NpCl3 (space group P63/m), +0.5% uniaxial strain along [0001] | MS0 | magnetization M: 1.00 μB per atom
Ni₃Ag (space group No. 25) | HISS (remark: doubtful: the cell isn't fully relaxed) | magnetization M: 0.75 μB per atom
TiMnO₄ (space group No. 14), -2% (001) biaxial strain | hybrid DFT (HSE06) | magnetization M: 0.00 μB per atom
Fe₃CoMn₂ (space group No. 12), +1.6% (001) biaxial strain | HSEsol | magnetization M: 2.91 μB per atom
β-CeZnPO, -0.75% (101̄0) biaxial strain | mBEEF | magnetization M: 0.25 μB per atom
FeWS2Se2 (space group C2/m), on the lattice of SnWS2Se2 | HLE17 | magnetization M: 0.63 μB per atom
FeCo3N (space group Pm-3m), +2.4% uniaxial strain along [110], other dimensions held | DFT (LDA) | magnetization M: 1.45 μB per atom
Co₃Pt₂Ni₃ (space group No. 166) | SCAN+rVV10 | magnetization M: 1.11 μB per atom
FePd₈Cu₂ (space group No. 12), -2% (001) biaxial strain | DFT (PBEsol) | magnetization M: 0.44 μB per atom
Ag₂CoSiTe₄ (space group No. 121), +2.4% (001) biaxial strain | DFT (PBEsol) | magnetization M: 0.25 μB per atom
Mn₄HgO₅ (space group No. 87), AFM stacking of FM (001) layers | hybrid DFT (HSE06) | magnetization M: 0.00 μB per atom
K₂H₄FeS₂O₁₀ (space group No. 2) | DFT (r2SCAN) | magnetization M: 0.21 μB per atom
Ni5FeCo4 (space group P4/mmm) | SOGGA | magnetization M: 1.27 μB per atom
Sc₂MnNi₂ (space group No. 71) | DFT (r2SCAN) (remark: not the ground state) | magnetization M: 0.74 μB per atom
Mn₃Ga (space group No. 194) | WC | magnetization M: 0.80 μB per atom [measured: Mn3Ga (D022, I4/mmm): saturation moment per atom = 0.26 μB]
Hf₃TiFe₂ (space group No. 38), at the lattice parameters of Hf₃TiRu₂ | DFT (PBEsol) | magnetization M: 0.17 μB per atom
Co₄Pd₃Ni₃ (space group No. 156), under uniaxial strain of +1% in the [112̄0] direction | DFT (PBEsol) | magnetization M: 0.99 μB per atom
Sc5CoGa4 (space group P4/mmm), -1% biaxial strain in the (001) plane | DFT (PBEsol) | magnetization M: 0.06 μB per atom
chromium diarsenide (space group No. 34), at 7.5 gigapascals | DFT (PBEsol) | magnetization M: 0.00 μB per atom
MgMn₃Se₂Te₂ (space group No. 156) | hybrid DFT (HSE06) | magnetization M: 1.88 μB per atom
TbMnSb₂ (space group No. 129), -1.2% (001) biaxial strain | DFT (r2SCAN) | magnetization M: 1.56 μB per atom
La3Co2O7 (space group Cmcm) | DFT (r2SCAN) | magnetization M: 0.00 μB per atom
NbCo2Ir (space group Fm-3m), on the lattice of NbCo2Al | WC | magnetization M: 0.48 μB per atom
copper silicofluoride (space group No. 2) | hybrid DFT (HSE06) | magnetization M: 0.12 μB per atom
C4H8CuN2O4 (space group P21/c) | rVV10 | magnetization M: 0.05 μB per atom
KFeSe3 (space group R-3m) | TASK | magnetization M: 0.00 μB per atom
MnNiCu₅ (space group No. 8) | DFT (r2SCAN) (remark: not the ground state) | magnetization M: 0.60 μB per atom
MgMnF6 (space group R-3), at 10 GPa | DFT (PBEsol) | magnetization M: 0.38 μB per atom
CaSb₂RuO₆ (space group No. 146), under uniaxial strain of -4.5% in the [0001] direction | hybrid DFT (HSE06) | magnetization M: 0.20 μB per atom
TiMnPtZn (space group I-4m2) | DFT (LDA) | magnetization M: 0.00 μB per atom
FeNi2Au (space group R-3m), +1.5% biaxial strain in the (0001) plane | DFT (r2SCAN) | magnetization M: 1.13 μB per atom
Co₃Al₂ (space group No. 166) | BLYP | magnetization M: 0.50 μB per atom